First-principles data

## bare Cu(111), one impact of a neutral 25 eV Cl atom, incident along the normal, on a line that passes 0.71 Å from Cu at the top and 1.90 Å from Cu at the top, slab at 0 K
r2SCAN molecular dynamics results
remark: an atom too slow to escape was removed all the same; one trajectory, not a mean
kinetic energy of the remaining atoms at the end of the simulation (195 fs): 8.66 eV
ΔE_pot at end of run (195 fs): 8.35 eV
energy dissipated by the damping representing the surrounding solid by the end of the 195 fs run: 5.01 eV